Computed values

[TASK] orthorhombic Ta2Sr2O7 (space group Cmc2_1, No. 36): electron effective mass = 0.80 m_0
[DFT (r2SCAN)] monoclinic C2H4N2Te2 (space group P2_1/c, No. 14): electron effective mass = 1.07 m_0
[rVV10] monoclinic As2SeSBr2 (space group Pm, No. 6): electron effective mass = 0.24 m_0
[DFT (r2SCAN)] orthorhombic GeSc2S4 (space group Cccm, No. 66): electron effective mass = 0.51 m_0
[MGGAC] orthorhombic GeSSe (space group Ima2, No. 46), on the lattice of SiSSe: electron effective mass = 0.58 m_0
[DFT (r2SCAN)] Sc3InAlN5 (space group R3m), +0.75% biaxial strain in the (10-10) plane (remark: doubtful): electron effective mass = 0.50 m_0
[r2SCAN+rVV10] orthorhombic Li2SiSe2S (space group Cmc2_1, No. 36): electron effective mass = 0.55 m_0
[rVV10] triclinic C8H12S4 (space group P-1, No. 2), at 1 GPa (remark: doubtful): electron effective mass = 2.08 m_0
[mBEEF] orthorhombic Al2In3P4As (space group Imm2, No. 44): electron effective mass = 0.15 m_0
[TASK] triclinic C20H10N2 (space group P-1, No. 2), at 4 GPa: electron effective mass = 2.12 m_0
[DFT (PBEsol)] orthorhombic Na6K3SbAs2O12 (space group I222, No. 23): electron effective mass = 0.52 m_0
[DFT (PBEsol)] triclinic Ti4CaSrO10 (space group P1, No. 1) (remark: doubtful): electron effective mass = 1.26 m_0
[TASK] monoclinic BiAlO3 (space group C2/m, No. 12): electron effective mass = 0.77 m_0
[hybrid DFT (HSE06)] orthorhombic HfYNO2 (space group I2_12_12_1, No. 24), at 5 GPa: electron effective mass = 0.53 m_0
[DFT (PBEsol)] Cu2Al2Se2TeS (space group P1): electron effective mass = 0.15 m_0
[DFT-LDA] monoclinic Cu3YLa2O6 (space group C2/m, No. 12), +3% biaxial strain in the (001) plane, other dimensions held (remark: doubtful): electron effective mass = 0.69 m_0